First-principles data

| Formula | Space group | System | Method | Remark | Result |
|---|---|---|---|---|---|
| In₃P₂As | Pmm2, orthorhombic | neutral In on the As site (In_As), 24-atom cell | DFT-LDA | doubtful | total spin moment per cell 0.366 μ_B; maximum local spin moment 0.094 μ_B |
| SrAgVO₄ | P2₁/m, monoclinic | Mo-on-vanadium substitution (Mo_V), 1 in 4 | AM05 | doubtful: the moment doesn't fit the electron count, so bands are partly filled on this k-mesh | total spin moment per cell 0.850 μ_B; maximum local spin moment 0.333 μ_B |
| LaSO | Cmce | Cl substituting for S, 12.5% Cl | GGA-PBEsol | doubtful | total spin moment per cell 0.111 μ_B; maximum local spin moment 0.043 μ_B |
| Al₄N₃P | Pm, monoclinic | Si-on-N substitution (Si_N) (site 2 of 3), 1 in 12 | LAK | - | total spin moment per cell 1 μ_B; maximum local spin moment 0.216 μ_B |
| Sr₂Bi₂O₅ | P2₁/m, monoclinic | Zn-on-Bi substitution (Zn_Bi) (site 2 of 2), 1 in 8 | r²SCAN | - | total spin moment per cell 1 μ_B; maximum local spin moment 0.391 μ_B |
| GaAlS₃ | R32, rhombohedral | neutral vacant Al site (Va_Al), 70-atom cell | r²SCAN | doubtful | total spin moment per cell 3 μ_B |
| cubic BZO | - | Br-on-O substitution (Br_O), 1 in 24 | DSH | doubtful | total spin moment per cell 1 μ_B |
| Rb2KRhCl6 | P-3m1 | neutral Cl vacancy, 30-atom cell | r²SCAN | - | total spin moment per cell 1 μ_B; maximum local spin moment 0.719 μ_B |
| MgSeO₄ (magnesium selenate) | Pnma, orthorhombic | Br-on-O substitution (Br_O) (site 3 of 3), 1 in 32 | rev-vdW-DF2 | - | total spin moment per cell 1 μ_B; maximum local spin moment 0.310 μ_B |
| double perovskite NaLa₂RuO₆ | - | Ba-on-La substitution (Ba_La), 1 in 8 | HISS | not the ground state | total spin moment per cell 11 μ_B; maximum local spin moment 1.945 μ_B |
| AsOF | Cc | Si substituting for As, 1 in 12 | GGA-PBEsol | - | total spin moment per cell 1 μ_B |
| Sr3CaS4 | Cmmm | P substituting for S (next to 1 Ca and 5 Sr), 1 in 16 | r²SCAN+D3(BJ) | - | total spin moment per cell 1 μ_B; maximum local spin moment 0.631 μ_B |
| B-Nb2O5 | C2/c | Y substituting for Nb, 8.33% Y | r²SCAN | - | total spin moment per cell 2 μ_B; maximum local spin moment 0.745 μ_B |
| Ga₅AlN₆ | C222, orthorhombic | neutral vacant Ga site (Va_Ga) (site 2 of 3), 24-atom cell | GGA-PBEsol | doubtful: the moment doesn't fit the electron count, so bands are partly filled on this k-mesh | total spin moment per cell 0.542 μ_B; maximum local spin moment 0.124 μ_B |
| Rb₂PdSSe | Cmc2₁, orthorhombic | neutral vacant Rb site (Va_Rb) (9-fold site), 30-atom cell | r²SCAN | doubtful | total spin moment per cell 0.996 μ_B |
| CaV2O5 | Pmmn | Nb substituting for V, 12.5% Nb | GGA-PBEsol | not the ground state; doubtful: the moment doesn't fit the electron count, so bands are partly filled on this k-mesh | total spin moment per cell 7.57 μ_B; maximum local spin moment 0.828 μ_B |
| CuIn₅S₄Se₄ | P-42m, tetragonal | neutral vacant In site (Va_In) (next to 2 S and 2 Se), 28-atom cell | r²SCAN | - | total spin moment per cell 3 μ_B; maximum local spin moment 0.413 μ_B |
| MgGeSn2O6 | R3 | In substituting for Sn (site 1 of 2), 1 in 8 | r²SCAN | - | total spin moment per cell 0.999 μ_B; maximum local spin moment 0.101 μ_B |
| Ag₂MnGeS₄ | I-4, tetragonal | neutral vacant Mn site (Va_Mn), 32-atom cell | OFR2 | - | total spin moment per cell 3.001 μ_B; maximum local spin moment 4.269 μ_B |
| NaBS₂ (sodium metathioborate) | R-3c, rhombohedral | Pb-on-Na substitution (Pb_Na), 16.7% Pb | r²SCAN | - | total spin moment per cell 1 μ_B; maximum local spin moment 0.140 μ_B |
| rock salt radium oxide | - | Cs-on-Ra substitution (Cs_Ra), 1 in 16 | GGA-PBEsol | doubtful: the moment doesn't fit the electron count, so bands are partly filled on this k-mesh | total spin moment per cell 0.768 μ_B; maximum local spin moment 0.071 μ_B |
| rhombohedral LAO | R-3c, rhombohedral | Ru-on-Al substitution (Ru_Al), 7.14% Ru | GGA-PBEsol | - | total spin moment per cell 1 μ_B; maximum local spin moment 0.601 μ_B |
| AgCuF6 | R-3 | Cd substituting for Cu, 1 in 4 | r²SCAN+rVV10 | - | total spin moment per cell 1 μ_B; maximum local spin moment 1.050 μ_B |
| Ca4IrO6 | R-3c | Zr substituting for Ca (6-fold site), 1 in 16 | LAK | - | total spin moment per cell 2 μ_B; maximum local spin moment 0.557 μ_B |